Calculated properties

According to r²SCAN, the (110) surface of Zr5TiZn4 (P4/mmm) (4.6 Å film) has an avg. NN distance rNN of 2.798 angstrom, a film thickness measured between the outermost atomic centers of 2.627 angstrom and a minimum interatomic distance of 2.732 angstrom.

At the GGA-PBEsol level, Pb8Se5S (C2/m) shows an average DOS within approximately ±0.4 eV of the Fermi level of 0.357 states/eV per atom and a mixing energy relative to Pb4S3 and Pb4Se3 in the R-3m structure of 0.063 meV atom⁻¹.

At the HSE level, TaPdZn2(110) (P4/mmm, #123) (6.1 Å slab) (remark: doubtful: it includes the strain energy of another functional's geometry) shows a surface formation energy of 1.86 J/m^2.

At the LDA level, the (10-10) surface of LaCu3Ge2 (P63/mmc) (7.1 Å film) shows an average DOS within approximately ±0.2 eV of the Fermi level of 0.585 states/eV per atom.